Calculated properties

We ran rev-vdW-DF2 on Rh₂B (Pnma) and found that its nearest-neighbor B-B distance is 3.336 angstrom, its shortest boron-rhodium distance is 2.088 angstrom and its nearest-neighbor Rh-Rh distance is 2.636 angstrom.

When hafnium dodecaboride (Fm3̄m) is calculated with rev-vdW-DF2, the nearest-neighbor B-B distance is 1.672 angstrom and the shortest boron-hafnium distance is 2.738 angstrom.

When Co₅B₁₆ (Pmma) is calculated with rev-vdW-DF2, the nearest-neighbor B-B distance is 1.647 angstrom, the shortest boron-cobalt distance is 1.971 angstrom and the nearest-neighbor Co-Co distance is 2.525 angstrom.

When Nb₂B₃ (Cmcm) is calculated with rev-vdW-DF2, the nearest-neighbor B-B distance is 1.800 angstrom, the shortest boron-niobium distance is 2.369 angstrom and the nearest-neighbor Nb-Nb distance is 2.930 angstrom.

When the (213̄3) twin boundary of TiB₂ in its AlB₂-type structure is calculated with r2SCAN meta-GGA, the nearest-neighbour B–B distance is 1.68 angstrom, the shortest boron-titanium distance is 2.22 angstrom and the nearest-neighbour Ti–Ti distance is 2.80 angstrom.

When Mo3B2 (P4/mbm) is calculated with rev-vdW-DF2, the nearest-neighbor B-B distance is 1.918 angstrom, the shortest boron-molybdenum distance is 2.358 angstrom and the nearest-neighbor Mo-Mo distance is 2.725 angstrom.

We ran rev-vdW-DF2 on V₃B₂ (P4/mbm) and found that its nearest-neighbor B-B distance is 1.784 angstrom, its shortest boron-vanadium distance is 2.266 angstrom and its nearest-neighbor V-V distance is 2.579 angstrom.

When dicobalt boride (I4/mcm) is calculated with rev-vdW-DF2, the nearest-neighbor B-B distance is 2.117 angstrom, the shortest boron-cobalt distance is 2.119 angstrom and the nearest-neighbor Co-Co distance is 2.336 angstrom.

We ran rev-vdW-DF2 on molybdenum monoboride (I4₁/amd) and found that its nearest-neighbor B-B distance is 1.868 angstrom, its shortest boron-molybdenum distance is 2.317 angstrom and its nearest-neighbor Mo-Mo distance is 2.846 angstrom.